First-principles data

crystal & case & method & remark & hafnium 4f7/2 core-electron binding energy shift (ΔCEBE) from the same level in the substrate [eV] \\
\hline
fluorinated monoclinic HfO2(-111), with 18.3 F per nm² & surface Hf atom (bonded to 4 F and 4 O; 2.2 Å below the adsorbate-free surface's top heavy atom) beside intact adsorbed Mo(CO)6, coverage 0.76 per nm² & HSE06 ΔSCF on r2SCAN+rVV10 geometries & its lab check passed, but had no case like this; the surface is metastable, as it has a lower form; a bond of the surface opens; less sure, as electrons probably drifted into a level that the hole pulls down; less sure for a transition metal in a compound & 0.98 \\